Ru(dmbd)(CO)3 adsorbed on Ru(0001) precovered with 5.0 O per nm² (1.59 nm² cell, dmbd: 2,3-dimethylbutadiene) was studied in rev-vdW-DF2, where its minimum Ru-Ru bond length between adsorbate and surface equals 2.64 angstrom, its nearest surface Ru distance from adsorbate C equals 2.03 angstrom, its nearest surface Ru distance from adsorbate O equals 2.19 angstrom, its maximum Ru–C bond distance in the adsorbate equals 2.25 angstrom, its maximum C-C bond length within the adsorbate equals 1.50 angstrom and its d_C–O of the adsorbed species equals 1.24 angstrom.